Computed values

TiN [Fm-3m], under a constant hydrostatic pressure of 4 GPa, in tension along [100], other stresses relaxed, stress and strain counted from the hydrostatic state by r2SCAN → distance between the Ti-N neighbours that the load stretches most (at 0% tensile strain) 2.106 Å, distance between the Ti-N neighbours that the load stretches most (at 1% tensile strain) 2.127 Å, distance between the Ti-N neighbours that the load stretches most (at 2.5% tensile strain) 2.159 Å, distance between the Ti-N neighbours that the load stretches most (at 5% tensile strain) 2.212 Å, distance between the Ti-N neighbours that the load stretches most (at 7.5% tensile strain) 2.264 Å